With rVV10, we obtain for a neutral S vacancy (site 2 of 2) in Pt5S2Se8 (P1) (30-atom cell) a mean radial displacement of the defect's first coordination shell (positive outward) of 0.013 Å and a largest displacement of a host atom of 0.118 Å. Calculations on a neutral V_{Mo} center (site 2 of 2) in WMoS2Se2 (Pm) (24 atoms per supercell) with r2SCAN+D3(BJ) yield a mean radial displacement of the defect's first coordination shell (positive outward) of 0.013 Å and a largest displacement of a host atom of 0.471 Å. With PBE+D3(BJ), we obtain for a neutral V_{Ga} center (site 4 of 4) in Ga2SeS (P-3m1) (48 atoms per supercell) a mean radial displacement of the defect's first coordination shell (positive outward) of -0.649 Å and a largest displacement of a host atom of 1.188 Å. With rev-vdW-DF2, we obtain for a neutral Mo_{Se} center (site 1 of 4) in WMo3Se8 (P-6m2) (36 atoms per supercell) a mean radial displacement of the defect's first coordination shell (positive outward) of -0.151 Å and a largest displacement of a host atom of 0.151 Å. Calculations on a neutral V_{Ti} center in rutile TiO2 (P42/mnm) (24 atoms per supercell) with DFT-PBEsol yield a mean radial displacement of the defect's first coordination shell (positive outward) of 0.164 Å and a largest displacement of a host atom of 0.444 Å. Calculations on a neutral C vacancy (site 1 of 2) in CSi2 (P3m1) (24-atom cell) with DFT-PBEsol (remark: doubtful: the cells may differ in a second way, such as a distortion that only some of them made, so their differences needn't come from the stated change) yield a mean radial displacement of the defect's first coordination shell (positive outward) of 0.035 Å and a largest displacement of a host atom of 2.006 Å. With PBE+D3(BJ), we obtain for a neutral Cd_{Pb} center in PbCdI4 (P3m1) (24 atoms per supercell) a mean radial displacement of the defect's first coordination shell (positive outward) of -0.183 Å and a largest displacement of a host atom of 0.186 Å. Calculations on a neutral V_{N} center (site 3 of 3) in Ga5AlN6 (P31m) (36 atoms per supercell) with DFT-PBEsol yield a mean radial displacement of the defect's first coordination shell (positive outward) of -0.060 Å and a largest displacement of a host atom of 0.082 Å.